In3Rh2MgCa2 [Cm, monoclinic] | r2SCAN | states at the Fermi level 0.45 per eV per atom
RbMgCO3F [P-62m, hexagonal] | r2SCAN | bulk modulus 71 GPa
Mg2Na2F7 [Fd-3m, cubic] | r2SCAN | electrons per atom (filled shells, F 2p) 5.7 | band centre from the Fermi level (filled shells, F 2p) -1.16 eV
NpUSr2O6 [P2_1/c, monoclinic] | r²SCAN+U | electron effective mass 2.70 m_e